Computed values

## BaSrPd2In2 (space group P-3m1)
r²SCAN results
first-neighbor distance r(Pd–In): 2.72 Å
first-neighbor distance r(Sr–Pd): 3.39 Å
first-neighbor distance r(Ba–In): 3.63 Å

## orthorhombic Th5GeSe4 (space group Immm)
r2SCAN+rVV10 results
first-neighbor distance r(Th–Ge): 2.96 Å
first-neighbor distance r(Th–Se): 2.96 Å